{"formula": "monoclinic HfO2", "sg": "P21/c, monoclinic", "case": "rhenium replacing hafnium, total spin moment of 3 μB in the -2 charge state and 2 μB in the -3 charge state, with a metastable structure in the -3 charge state", "xc": "r²SCAN", "remark": "one charge is never the lowest (negative U); the spin is unsure; one charge would lose its carrier to a band", "generalized coordinate change ΔQ, charge states -2/-3 [amu^½ Å]": 3.51, "largest atomic displacement between the -2 and -3 charge states [Å]": 0.19}
{"formula": "4H-SiC", "sg": "P63mc, hexagonal", "case": "interstitial tantalum, total magnetic moment 1 μB for q = +4 and 0 μB for q = +3", "xc": "HISS", "remark": "the same atoms are lower as another defect; an unsure charge correction", "generalized coordinate change ΔQ, charge states +4/+3 [amu^½ Å]": 2.59, "largest atomic displacement between the +4 and +3 charge states [Å]": 0.17}
{"formula": "wurtzite ZnO", "sg": "P63mc", "case": "vacancy of O next to interstitial H, net spin 0 μB at charge +3 and 1 μB at charge +2, in a metastable form at charge +2", "xc": "HSE06", "remark": "one charge is never the lowest (negative U); the pair isn't bound at some charges", "generalized coordinate change ΔQ, charge states +3/+2 [amu^½ Å]": 5.96, "largest atomic displacement between the +3 and +2 charge states [Å]": 0.42}
{"formula": "monoclinic ZnGaInO4", "sg": "P2/m, monoclinic", "case": "antisite zinc on the gallium sublattice, ordered cation arrangement, net magnetization 2 μB (q = +1), 1 μB (q = 0), local-minimum rather than ground-state structure for q = +1", "xc": "HISS", "generalized coordinate change ΔQ, charge states +1/0 [amu^½ Å]": 3.51, "largest atomic displacement between the +1 and 0 charge states [Å]": 0.20}
{"formula": "α-quartz SiO2", "sg": "P3221, trigonal", "case": "vanadium replacing silicon, total magnetic moment 1 μB for q = 0 and 2 μB for q = -1", "xc": "DD-r²SCAN", "generalized coordinate change ΔQ, charge states 0/-1 [amu^½ Å]": 2.11, "largest atomic displacement between the 0 and -1 charge states [Å]": 0.15}
{"formula": "zinc-blende SiGe", "case": "cobalt replacing silicon, ordered compound, not a random alloy, M_tot(q = 0) = 1 μB, M_tot(q = -1) = 2 μB", "xc": "r²SCAN", "remark": "may be a broken-symmetry spin state", "generalized coordinate change ΔQ, charge states 0/-1 [amu^½ Å]": 1.72, "largest atomic displacement between the 0 and -1 charge states [Å]": 0.07}
{"formula": "α-Al2O3", "case": "interstitial cobalt, total magnetic moment 1 μB for q = 0 and 0 μB for q = -1", "xc": "r²SCAN", "remark": "one charge is never the lowest (negative U)", "generalized coordinate change ΔQ, charge states 0/-1 [amu^½ Å]": 5.83, "largest atomic displacement between the 0 and -1 charge states [Å]": 0.57}
{"formula": "near-interface oxygen vacancy in a-HfO2/a-InGaZnO4", "case": "5.1 Å from interface 1 in a-InGaZnO4, coordinated by 2 Ga, 1 In and 1 Zn", "xc": "HSE06", "remark": "one site in one model; one charge is only metastable; the glass itself may hold the carrier; the defect moves or rebonds away from this site; not converged with the cell's size; a lower structure may be missing; this method missed its lab check; includes rebonding", "offset ΔQ of the potential energy minima in the configuration coordinate diagram, +2/0 [amu^½ Å]": 25.1}